Simulation summary

## monoclinic zirconium oxide (No. 14), Al–F complex (Al_{Zr}–F_{i}), charge -1, spin 1/2, about C1 symmetry, nucleus: Zr with 7 O at 2.09 to 2.29 Å and 1 F at 2.15 Å, 2.21 Å from the atom with the most spin
PBEsol on HSE06 geometries results
remark: this charge is never the stable one; the isotropic part lacks core polarization
axial ⁹¹Zr hyperfine coupling b (A∥ = a + 2b): 0.57 MHz